First-principles data

* tetragonal Ba2Pt3PdZn4 in P-4m2, neutral H in an interstitial position (H_i), 30-site supercell, all Δμ = 0 relative to the elemental phases: DFT (r2SCAN) formation energy 0.23 eV
* monoclinic Ba2Zr6O13 in C2/m, neutral Ba vacancy (V_Ba), 42-site supercell, all Δμ = 0 relative to the elemental phases: SevenNet-0 (machine-learned potential) (remark: doubtful: it relaxed to a cell whose proportions differ from the given one's by over 8%) formation energy 0.01 eV
* monoclinic Ge5Si in P2/m, neutral Si interstitial (Si_i), 72-atom host supercell, Si-rich regime: DFT (r2SCAN) (remark: doubtful) formation energy 4.27 eV
* orthorhombic Sr4PtPd5P6 in Immm, neutral Pd vacancy (V_Pd) (site 3 of 3), 32-site supercell, all Δμ = 0 relative to the elemental phases: DFT-PBEsol formation energy 1.20 eV
* trigonal ordered SnS1.2Se0.8 in P-3m1, neutral S interstitial (S_i), 45-site supercell, all Δμ = 0 relative to the elemental phases: PBEsol+D3(BJ) (remark: doubtful: it includes the strain energy of another functional's geometry) formation energy 0.53 eV
* tetragonal Ba2MgAg3Zn4 in P-4m2, neutral Ag vacancy (V_Ag) (4-fold site), 30-site supercell, all Δμ = 0 relative to the elemental phases: DFT (r2SCAN) formation energy 0.93 eV
* tetragonal TiPd3 in I4/mmm, neutral Pd vacancy (V_Pd) (site 1 of 2), 32-atom host supercell, Pd-rich regime: hybrid DFT (HSE06) (remark: doubtful: it includes the strain energy of another functional's geometry) formation energy 1.90 eV
* cubic Zr2Co6B in Fm-3m, neutral Zr vacancy (V_Zr), 36-site supercell, all Δμ = 0 relative to the elemental phases: DFT-PBEsol formation energy 5.40 eV
* trigonal ordered In0.75Ga0.25P0.75As0.25 in P3m1, neutral As vacancy (V_As), 32-site supercell, all Δμ = 0 relative to the elemental phases: hybrid DFT (HSE06) (remark: doubtful: it includes the strain energy of another functional's geometry) formation energy 2.46 eV
* orthorhombic ZrPtGa2 in Pnma, neutral Pt vacancy (V_Pt), 32-site supercell, all Δμ = 0 relative to the elemental phases: DFT-PBEsol formation energy 2.60 eV
* HfRuRhIn in F-43m, neutral Hf vacancy, 32-atom cell, from the pure elements: DFT (r2SCAN) formation energy 5.07 eV
* trigonal ordered In0.25Al0.75P0.5As0.5 in P3m1, neutral antisite Al on the In sublattice (Al_In), 72-site supercell, all Δμ = 0 relative to the elemental phases: hybrid DFT (HSE06) (remark: doubtful: it includes the strain energy of another functional's geometry) formation energy -0.85 eV
* tetragonal Hf2Zr2O in P4/mmm, neutral Hf vacancy (V_Hf) (12-fold site), 40-site supercell, all Δμ = 0 relative to the elemental phases: PET-OMat-S (machine-learned potential) formation energy 2.43 eV
* cubic Cs2RbFeF6 in Fm-3m, neutral Rb interstitial (Rb_i), 30-site supercell, all Δμ = 0 relative to the elemental phases: DFT-PBEsol formation energy 0.85 eV
* orthorhombic V2WSi6 in C222, neutral W vacancy (Vac_W), 36-site supercell, all Δμ = 0 relative to the elemental phases: DFT-PBEsol formation energy 2.90 eV
* hexagonal Mg3BN3 (magnesium boron nitride) in P6_3/m, neutral antisite B on the N sublattice (B_N), 28-site supercell, all Δμ = 0 relative to the elemental phases: DFT (r2SCAN) formation energy 5.76 eV
* AuCsTeSe2 in C2/c, neutral gold-on-tellurium antisite, 30-atom host supercell, chemical potentials taken from the elemental phases: DFT (r2SCAN) formation energy 0.66 eV
* Zn8S5Te3 in Cm, neutral S vacancy (site 4 of 5), 32-atom cell, from the pure elements: r2SCAN+D4+SOC (remark: doubtful: it includes the strain energy of another functional's geometry) formation energy 4.05 eV
* RbLiTe in P4/nmm, neutral O interstitial, 48-atom cell, from the pure elements: DFT (r2SCAN) formation energy -1.16 eV
* tetragonal ordered AlP0.2Sb0.8 in I-4, neutral Sb vacancy (V_Sb), 40-site supercell, all Δμ = 0 relative to the elemental phases: DFT (LDA) (remark: doubtful: it includes the strain energy of another functional's geometry) formation energy 3.75 eV
* orthorhombic CoNi3Cu2Al6 in Amm2, neutral Cu vacancy (V_Cu) (14-fold site), 24-site supercell, all Δμ = 0 relative to the elemental phases: hybrid DFT (HSE06) (remark: doubtful: it includes the strain energy of another functional's geometry) formation energy 0.36 eV
* trigonal Ti4Cr2C3N3 in P3m1, neutral antisite Cr on the Ti sublattice (Cr_Ti) (site 4 of 4), 48-site supercell, all Δμ = 0 relative to the elemental phases: MACE-MPA-0 (machine-learned potential) formation energy 1.65 eV
* tetragonal Ca2TiPd3Sb4 in P-4m2, neutral antisite Sb on the Pd sublattice (Sb_Pd) (4-fold site), 30-site supercell, all Δμ = 0 relative to the elemental phases: DFT-PBEsol formation energy 2.00 eV
* monoclinic Zr3Ti4NiSi8 in Pm, neutral Zr vacancy (V_Zr) (site 2 of 3), 32-site supercell, all Δμ = 0 relative to the elemental phases: hybrid DFT (HSE06) (remark: doubtful: it includes the strain energy of another functional's geometry) formation energy 3.77 eV